Calculations on the (110) surface plane of CoNi₃Cu₂ (space group P4mm) (thickness t = 3.5 Å) with LDA+SOC yield a magnetization M of 0.59 μ_B/atom.
Calculations on a Co_Rh center in Mg₃YRhNi₇ (space group R3m) (1 in every 4 substituted) with r²SCAN yield a cell length a of 4.848 Å, a lattice constant c of 24.28 Å, a mean dopant-site bond length (CN = 12) of 2.679 Å and a relative change in mean atomic volume of -0.145 %.